Calculated properties

## RhKF<sub>6</sub> in R-3
GGA-PBEsol results
formation enthalpy: -1.83 eV/atom

## Al<sub>2</sub>Ir<sub>3</sub>Mn in P-3m1
HSE06 results
remark: doubtful: it includes the strain energy of another functional's geometry
formation enthalpy: -0.97 eV/atom

## Ni<sub>2</sub>MgO<sub>3</sub> in C2/m
optPBE-vdW results
remark: doubtful: it includes the strain energy of another functional's geometry
formation enthalpy: -1.55 eV/atom

## Au<sub>7</sub>Co in I4/mmm
SevenNet-0 (machine-learned potential) results
remark: doubtful
formation enthalpy: 0.16 eV/atom

## VScNO in P4/mmm
TPSS results
remark: doubtful: it includes the strain energy of another functional's geometry
formation enthalpy: -2.02 eV/atom

## ordered CaCuAs<sub>0.5</sub>Sb<sub>0.5</sub> in Ama2
optPBE-vdW results
remark: doubtful: it includes the strain energy of another functional's geometry
formation enthalpy: -0.76 eV/atom

## ordered Ga<sub>0.75</sub>Al<sub>0.25</sub>P<sub>0.25</sub>Sb<sub>0.75</sub> in R3m
HSE06 results
remark: doubtful: it includes the strain energy of another functional's geometry
formation enthalpy: -0.27 eV/atom

## AgY<sub>2</sub>Mg in P4/mmm
rSCAN results
remark: doubtful: it includes the strain energy of another functional's geometry
formation enthalpy: -0.22 eV/atom

## AlWTi<sub>2</sub> in P4/mmm
GGA-PBEsol results
formation enthalpy: -0.29 eV/atom

## MgCd3S2Se2 in R3m
GGA-PBEsol results
formation enthalpy: -0.76 eV/atom

## Ir<sub>3</sub>V<sub>3</sub>Ge<sub>2</sub>Si in P-62m
r2SCAN-L results
remark: doubtful: it includes the strain energy of another functional's geometry
formation enthalpy: -0.44 eV/atom

## GaZnMn<sub>4</sub>C<sub>2</sub> in P-6m2
r²SCAN results
remark: doubtful: two programs disagree under PBEsol
formation enthalpy: -0.16 eV/atom

## Zn<sub>2</sub>In<sub>2</sub>Pb<sub>3</sub>P<sub>4</sub> in P-3m1
PET-OMat-S (machine-learned potential) results
formation enthalpy: -0.06 eV/atom

## MgAs2 in Cmce
HSE06 results
remark: doubtful: it includes the strain energy of another functional's geometry
formation enthalpy: -0.39 eV/atom

## GaHg<sub>2</sub>CuSe<sub>3</sub>S in Cm
r²SCAN results
formation enthalpy: -0.40 eV/atom

## BiIn<sub>2</sub>Te in P4/mmm
HSE06 results
formation enthalpy: -0.17 eV/atom

## Ga<sub>2</sub>Rh<sub>4</sub>CrAl in P4/mmm
GGA-PBEsol results
formation enthalpy: -0.64 eV/atom

## W2N3Br3 in Pm
r2SCAN+rVV10 results
formation enthalpy: -0.34 eV/atom

## ZnLuF<sub>5</sub> in C2/c
SOGGA results
remark: doubtful: it includes the strain energy of another functional's geometry
formation enthalpy: -3.21 eV/atom

## AlCuAu<sub>2</sub>Te<sub>4</sub> in P1
PET-OMat-S (machine-learned potential) results
formation enthalpy: -0.18 eV/atom

## Cu<sub>2</sub>NiTi in P4/nmm
MS1 results
formation enthalpy: -0.21 eV/atom

## Nb3Cu4 in I4/mmm
MS-B86bl results
formation enthalpy: 0.14 eV/atom

## AgScP<sub>2</sub>Se<sub>6</sub> in P-31c
r2SCAN+D3(BJ) results
formation enthalpy: -0.63 eV/atom

## GaZnNi<sub>2</sub>Y<sub>4</sub> in R-3m
GGA-PBEsol results
formation enthalpy: -0.40 eV/atom